Computed values

| Compound | Symmetry | System | Functional | Remark | Surface energy [J/m2] |
|---|---|---|---|---|---|
| V5Mo4 | I4/mmm | (110) surface, 12.9 Å film | PBEsol | - | 2.95 |
| orthorhombic InAlBP$_3$ (010) surface | Imm2 | 9.2 Å film | SevenNet-l3i5+D3(BJ) (machine-learned potential) | - | 0.92 |
| orthorhombic Pu (010) surface | Fddd | 12.4 Å film | MS-B86bl | doubtful: it includes the strain energy of another functional's geometry | 2.33 |
| monoclinic Au$_3$InAl (001) surface | P2$_1$/m | 16.1 Å film | r²SCAN-L | doubtful: it includes the strain energy of another functional's geometry | 0.49 |
| trigonal Mg$_6$PtAg$_2$ (10$\bar{1}$0) surface | P$\bar{3}$m1 | 4.1 Å film | r²SCAN+SOC | doubtful: it includes the strain energy of another functional's geometry | 1.01 |
| trigonal CuSnSb (11$\bar{2}$0) surface | P3m1 | 6.1 Å film | LDA | doubtful: it includes the strain energy of another functional's geometry | 0.70 |
| hexagonal TiCu$_2$ (10$\bar{1}$0) surface | P6/mmm | 7.3 Å film | PET-OMat-S (machine-learned potential) | - | 2.02 |
| monoclinic AlNbO$_4$ (010) surface | C2/c | 15.1 Å film | HSE06 | - | 1.55 |
| Ta2W | I4/mmm | (001) surface, 9.8 Å film | HSE06 | doubtful: it includes the strain energy of another functional's geometry | 2.78 |
| hexagonal SrCuAs (11$\bar{2}$0) surface | P6$_3$/mmc | 6.3 Å film | r²SCAN+SOC | doubtful: it includes the strain energy of another functional's geometry | 1.01 |
| Ta3TiC4 | I4/mmm | (100) surface, 11.0 Å film | PBEsol | - | 1.90 |
| tetragonal MoMn$_2$Al (110) surface | P4/mmm | 8.3 Å film | PBEsol | - | 2.53 |
| orthorhombic CoPTe (010) surface | Pca2$_1$ | 11.6 Å film | r2SCAN | - | 0.62 |
| C40 NbSi$_2$ (0001) surface | - | 6.6 Å film | PBEsol | - | 2.51 |
| MgCd2Zn2Se5 | R3m | (11-20) surface, 6.2 Å film | r2SCAN | - | 0.42 |
| ZrTa5C6 | Cmmm | (010) surface, 6.7 Å film | PET-MAD-S 1.6 (machine-learned potential) | - | 1.70 |
| Cs2CuAuCl2Br4 | I4/mmm | (100) surface, 3.7 Å film | PET-MAD-S 1.6+D3(BJ) (machine-learned potential) | - | 0.26 |
| cubic HfRuFeGa (110) surface | F$\bar{4}$3m | 8.6 Å film | HISS | doubtful: it includes the strain energy of another functional's geometry | 1.37 |
| tetragonal Pt$_2$Sn (100) surface | I4/mmm | 7.8 Å film | HSEsol | doubtful: it includes the strain energy of another functional's geometry | 1.56 |
| orthorhombic Co$_2$Pd$_2$Ni$_3$ (010) surface | Imm2 | 8.8 Å film | SOGGA | doubtful: it includes the strain energy of another functional's geometry | 2.61 |
| BaPdZn2 | R3m | (11-20) surface, 4.4 Å film | r2SCAN | - | 0.75 |
| orthorhombic CdZn$_4$S$_2$Se$_3$ (100) surface | Imm2 | 3.9 Å film | r2SCAN | - | 0.36 |
| tetragonal Fe$_2$RhAu (100) surface | I4/mmm | 5.7 Å film | PBEsol+SOC | - | 2.26 |
| YbCuSb2 | P4/nmm | (101) surface, 11.7 Å film | HISS | doubtful: it includes the strain energy of another functional's geometry | 0.58 |
| monoclinic Cu$_2$CdIn$_2$Se$_5$ (010) surface | Cm | 4.1 Å film | PBEsol | - | 0.35 |
| hexagonal NbRuGe (11$\bar{2}$0) surface | P$\bar{6}$m2 | 8.5 Å film | HSE12 | doubtful: it includes the strain energy of another functional's geometry | 2.64 |
| hexagonal Mg$_3$Y$_3$Zn$_2$Al (10$\bar{1}$0) surface | P$\bar{6}$2m | 13.1 Å film | PBEsol | - | 1.31 |
| GdCuGa3 | I4mm | (100) surface, 4.1 Å film | r2SCAN | doubtful: it includes the strain energy of another functional's geometry | 1.17 |
| tetragonal ReCr$_2$O$_6$ (100) surface | P4$_2$/mnm | 6.7 Å film | PBEsol | - | 1.47 |
| tetragonal PtPd$_3$ (100) surface | I4/mmm | 5.8 Å film | PET-OMAD-S (machine-learned potential) | - | 1.87 |
| IrNi2Sb6 | P-31m | (10-11) surface, 11.3 Å film | SevenNet-l3i5 (machine-learned potential) | - | 0.74 |
| orthorhombic Fe$_2$Ir (010) surface | Cmcm | 13.2 Å film | PET-OMat-S (machine-learned potential) | not the ground state | 1.90 |